First-principles data

sapphire (alumina), molybdenum-on-aluminum substitution, net magnetization 3 μB (q = 0), 2 μB (q = -1) by DD-r2SCAN (remark: such values missed their lab check) => relaxation energy in charge state 0, from the equilibrium geometry of charge state -1 1.28 eV, Huang–Rhys factor for lattice relaxation after the charge-state change -1 → 0, evaluated in charge state 0 17, effective harmonic phonon energy of the q = 0 potential energy curve in the 0/-1 configuration coordinate diagram 69 meV, relaxation energy in charge state -1, from the equilibrium geometry of charge state 0 1.14 eV, Huang–Rhys factor for lattice relaxation after the charge-state change 0 → -1, evaluated in charge state -1 15, effective harmonic phonon energy of the q = -1 potential energy curve in the 0/-1 configuration coordinate diagram 66 meV
low-cristobalite SiO2 (101) facet carrying trimethylsilyloxy groups at 2.4/nm² and OH at 2.4/nm², N atom (in a molecule with no bond to the surface; bonded to 2 N; accepting an H bond from O) of intact adsorbed benzotriazole, coverage 0.61 × 10¹⁴ cm⁻² by r2SCAN ΔSCF on r2SCAN+rVV10 geometries (remark: not checked against measurements; one of several forms of this termination) => core-level N 1s binding-energy shift (relative to N bonded to 2 N in gaseous benzotriazole) -0.59 eV, initial-state part of the N 1s shift (relative to N bonded to 2 N in gaseous benzotriazole) 0.39 eV, final-state (screening) part of the N 1s shift (relative to N bonded to 2 N in gaseous benzotriazole) -0.98 eV